monoclinic hafnia, Al_Hf-Mg_Hf associate | DFT-r2SCAN (remark: the host may rearrange around Al_Hf–Mg_Hf(-1)) | metastable transition level above valence band (-1/-2): 1.22 eV
hafnium orthosilicate [#141], Si_Hf-V_Hf associate | DFT-r2SCAN (remark: the host may rearrange around Si_Hf–v_Hf(+1); the host may rearrange around v_Hf(+1)) | binding energy (positive if they attract) (Si_Hf(0) + v_Hf(+1) → Si_Hf–v_Hf(+1)): 2.26 eV
Cu2ZnSiS4 [Pc], Co on Zn's site | r²SCAN with HSE06 band edges (remark: Its formation energy is below zero at every Fermi level, so either the crystal takes up this defect in bulk, or a competing phase that would limit it isn't listed) | transition level above valence band (0/-1): 1.95 eV | transition level below conduction band (0/-1): 1.10 eV
Sr2CoTaO6 (strontium cobalt tantalum oxide) [#225], V_O defect | DD-RSH-CAM (remark: further charges may be stable) | transition level above valence band (+2/+1): 1.90 eV | transition level below conduction band (+2/+1): 3.78 eV | transition level above valence band (+1/0): 4.85 eV | transition level below conduction band (+1/0): 0.83 eV
ordered Mg0.5Cd0.5Se [#115], V_Cd defect | DFT-HSE06 (remark: further charges may be stable) | transition level above valence band (+2/0): 0.77 eV | transition level below conduction band (+2/0): 1.73 eV | transition level above valence band (0/-2): 1.14 eV | transition level below conduction band (0/-2): 1.36 eV
Ca6Bi2AsP [P21/c], O on Bi's site | DFT-HSE06 | transition level above valence band (+1/0): 1.15 eV | transition level below conduction band (+1/0): 0.22 eV
BiInTe2 (bismuth indium telluride) [#160], V_Te defect, Wyck. 3a, frac. coords. 0 0 0.59, most defect-favoring growth limit | r²SCAN+rVV10 with HSE06 band edges (remark: further charges may be stable; The perfect crystal gains by a distortion that a defect or a carrier set off in another calculation, so it is probably unstable at 0 K, and these numbers are for the undistorted form) | formation energy with Fermi level in mid gap: 1.02 eV
Y3C4 (yttrium carbide) [#128], (001) surface, terminated by 4 Y over C and, on the other side, terminated by C over Y5C4 | DFT-r2SCAN | mean surface energy: 1.48 J/m² | mean tensile surface stress averaged over directions: 2.7 N/m